Simulation summary

According to r2SCAN, Sn2PbO4 (P42/mbc) has a c33 of 128.5 GPa, a c44 of 22.36 GPa, a highest zone-center phonon frequency of the computed cell of 548.2 cm⁻¹, an energy relative to the composition-weighted average of Pb3O4 and Sn3O4 in their P42/mbc forms of 248.8 meV per atom and a Voigt-Reuss-Hill Poisson ratio ν_VRH of 0.353.
At the PBEsol level, RuNi2Si6 (P-3m1, No. 164) shows a c33 of 297.5 GPa, a c44 of 52.79 GPa, a Voigt-Reuss-Hill Poisson ratio ν_VRH of 0.352, an isotropic aggregate VP of 6.673 km/s, a transverse wave speed cT in a polycrystalline solid of 3.193 km/s and a Debye temperature (elastic) of 447.8 K.
At the LDA level, Al5PAs3Sb (R3m, No. 160) shows a c33 of 142.7 GPa and a c44 of 33.59 GPa.
According to r2SCAN+rVV10, Al2NP (R3m, No. 160) has a c33 of 303.9 GPa and a c44 of 57.85 GPa.
According to PBEsol, AlVC2 (P63mc, No. 186) has a c33 of 179.6 GPa and a c44 of 65.65 GPa.
According to PBE, AuGaTe2 (P3m1, No. 156) has a c33 of 72.20 GPa and a c44 of 10.15 GPa.
According to PBE, WMnAs (P4/nmm, No. 129) has a c33 of 414.2 GPa, a c44 of 50.91 GPa and a Voigt-Reuss-Hill Poisson ratio ν_VRH of 0.415.
At the PBE level, AgCuAl2 (R3m, No. 160) shows a c33 of 181.9 GPa, a c44 of 42.72 GPa, a Voigt-Reuss-Hill Poisson ratio ν_VRH of 0.322, an isotropic aggregate VP of 4.953 km/s, a transverse wave speed cT in a polycrystalline solid of 2.539 km/s and a Debye temperature (elastic) of 338.9 K.
According to PBEsol, SrCd2PSb (P3m1) has a c33 of 78.09 GPa and a c44 of 21.45 GPa.
At the PBEsol level, TiCuAl3 (P3m1, No. 156) shows a c33 of 199.4 GPa, a c44 of 48.32 GPa, a Voigt-Reuss-Hill Poisson ratio ν_VRH of 0.290, an isotropic aggregate VP of 6.514 km/s, a transverse wave speed cT in a polycrystalline solid of 3.545 km/s and a Debye temperature (elastic) of 464.8 K.
According to rev-vdW-DF2, Ge4Se3S (R3m) has a c33 of 41.13 GPa, a c44 of 33.84 GPa, a highest zone-center phonon frequency of the computed cell of 205.4 cm⁻¹, an energy relative to the composition-weighted average of GeS and GeSe in their R3m forms of 5.230 meV per atom and a Voigt-Reuss-Hill Poisson ratio ν_VRH of 0.239.
According to PBEsol, Ti12In2GaSn (P-6m2) has a c33 of 236.4 GPa, a c44 of 41.65 GPa and a highest zone-center phonon frequency of the computed cell of 276.2 cm⁻¹.
According to PBE, HfTi2N3 (P-3m1) has a c33 of 459.2 GPa, a c44 of 191.0 GPa, a Voigt-Reuss-Hill Poisson ratio ν_VRH of 0.232, an isotropic aggregate VP of 7.606 km/s, a transverse wave speed cT in a polycrystalline solid of 4.495 km/s and a Debye temperature (elastic) of 680.5 K.
According to PBE, ordered Ta0.75Nb0.25C (P4/mmm, No. 123) has a c33 of 733.3 GPa and a c44 of 184.5 GPa.
According to rVV10, ordered GeSe0.25S0.75 (R3m, No. 160) has a c33 of 37.85 GPa, a c44 of 30.23 GPa, a highest zone-center phonon frequency of the computed cell of 217.9 cm⁻¹, an energy relative to the composition-weighted average of GeS and GeSe in their R3m forms of 5.839 meV per atom, a Voigt-Reuss-Hill Poisson ratio ν_VRH of 0.263 and an isotropic aggregate VP of 4.047 km/s.
At the rev-vdW-DF2 level, ordered In0.5Al0.5Te (P-6m2, No. 187) shows a c33 of 30.15 GPa, a c44 of 8.41 GPa, a highest zone-center phonon frequency of the computed cell of 416.7 cm⁻¹ and a Voigt-Reuss-Hill Poisson ratio ν_VRH of 0.250.